DFT results

Experimentally, unstrained TiB (Pnma) has a band gap of 0 eV (a metal, no gap). Calculations on TiB (Pnma) (+4.5% uniaxial strain along [100], other dimensions held) with HSE06 yield a computed band gap of 0.00 eV.
With PBEsol, we obtain for monoclinic Li2CdSiS2Se2 (Cc) (ε_biax = -0.75% in the (001) plane) a hole mass (harmonic mean over directions) of 0.835 m_e, an energy relative to the unstrained cell of 0.679 meV/atom and a mean in-plane stress, positive in tension of -0.603 GPa.
Calculations on SrZrTeO6 (P312) with PBEsol yield a volume of 14.8 Å³/atom.
Calculations on trigonal InB7P6As2 (P3m1) (ε_biax = -1.6% in the (0001) plane) with rev-vdW-DF2 yield a volume of 13.4 Å³/atom.
With MACE-MPA-0 (machine-learned potential), we obtain for tetragonal tantalum cobalt germanide TaCoGe (P4222) a volume of 16.1 Å³/atom.
Calculations on monoclinic cesium aluminum sulfide CsAlS2 (C2/c) (at the lattice parameters of CsAlSe2) with SCAN yield an electron effective mass of 0.35 m_e.
Calculations on tetragonal Ru2Al3 intermetallic (I4/mmm) (-0.75% [100] uniaxial strain) with r²SCAN-L yield an energy relative to the unstrained cell of 0.735 meV/atom and a uniaxial stress, positive in tension of -2.059 GPa.
With HSE06, we obtain for monoclinic Ba3Al2In4 intermetallic (C2/m) a volume of 32.4 Å³/atom.